First-principles data

monoclinic Sr2Ga2Sn3 (C2/m) was studied in r2SCAN meta-GGA, where its ε2^inter(0.5 eV) equals 57, its ε2^inter(0.75 eV) equals 37, its ε2^inter(1 eV) equals 31, its ε2^inter(1.25 eV) equals 32, its ε2^inter(1.5 eV) equals 29 and its ε2^inter(2 eV) equals 20.
triclinic C13H10F3N3O2 (P-1) was studied in r²SCAN+rVV10, where its energy separation between the two highest valence bands equals 0.11 eV.
Within r2SCAN meta-GGA, monoclinic Sc8CoPt2 (C2/m) is found to have a Sc-3d N(EF) per eV per Sc atom of 0.78, a Co-3d N(EF) per eV per Co atom of 0.20 and a Pt-5d N(EF) per eV per Pt atom of 0.12.
α-KMo2O2(PO4)(P2O7) was studied in r²SCAN+U, where its distance between the nearest phosphorus and oxygen atoms equals 1.49 Å, its distance between the nearest molybdenum and oxygen atoms equals 1.66 Å and its distance between the nearest potassium and oxygen atoms equals 2.72 Å.
orthorhombic CrFe2AlB4 (Pmmm) was studied in r2SCAN meta-GGA, where its zz component of the Cr electric-field-gradient tensor in its principal axis system equals -1.48 ×10²¹ V/m², its asymmetry parameter of the electric field gradient at Cr equals 0.87, its absolute value of eQV_zz/h at the chromium nucleus equals 5.37 MHz, its highest nuclear quadrupole resonance frequency of chromium equals 3.00 MHz, its zz component of the Fe electric-field-gradient tensor in its principal axis system equals 1.95 ×10²¹ V/m² and its asymmetry parameter of the electric field gradient at Fe equals 0.56.
Within r2SCAN meta-GGA, Pd8Al2Se (P4/mmm) is found to have a volume-normalized absorption cross section of a small nanosphere in water (400–700 nm) of 16 μm²/μm³ and a volume-normalized absorption cross section of a small nanosphere in water (700–1350 nm) of 2.9 μm²/μm³.
Within r2SCAN meta-GGA, Ti2Ru3As2 (R3m) is found to have a bulk-to-shear modulus ratio of 2.39, a longitudinal sound velocity vL of 6.13 km s⁻¹, a transverse sound velocity of 3.18 km s⁻¹, a mean sound velocity vm of 3.55 km s⁻¹, a characteristic Debye temperature Θ of 429 K and a κ_min of 1.1 W/(m·K).
Within r2SCAN meta-GGA, hexagonal Ni2Cu3Al3 (P-62m) is found to have a volume-normalized absorption cross section of a small nanosphere in water (400–700 nm) of 15 μm²/μm³ and a volume-normalized absorption cross section of a small nanosphere in water (700–1350 nm) of 5.4 μm²/μm³.
hexagonal BaInSi (P63/mmc) was studied in r2SCAN meta-GGA, where its zz component of the In electric-field-gradient tensor in its principal axis system equals 1.94 ×10²¹ V/m², its asymmetry parameter of the electric field gradient at In equals 0.00, its absolute value of eQV_zz/h at the indium nucleus equals 36.2 MHz, its highest nuclear quadrupole resonance frequency of indium equals 6.04 MHz, its zz component of the Si electric-field-gradient tensor in its principal axis system equals -1.15 ×10²¹ V/m² and its asymmetry parameter of the electric field gradient at Si equals 0.00.
monoclinic RbKMn2Br6 (C2/c) was studied in r²SCAN+U+rVV10, where its energy above the ground-state hull equals 75 meV atom⁻¹ and its ρ_calc equals 3.39 g/cm³.
tetragonal Ca2CoRu3B4 (P-4m2) was studied in r2SCAN meta-GGA, where its intensity reflection coefficient at 450 nm equals 33 %, its intensity reflection coefficient at 550 nm equals 32 %, its intensity reflection coefficient at 633 nm equals 40 % and its intensity reflection coefficient at 650 nm equals 40 %.
monoclinic BSe2 (P21/c) was studied in r²SCAN+rVV10, where its B 2p electron count per atom (filled states) equals 2.3, its Se 4p electron count per atom (filled states) equals 4.1 and its VBM-referenced center of mass of the occupied Se 4p partial DOS equals -3.09 eV.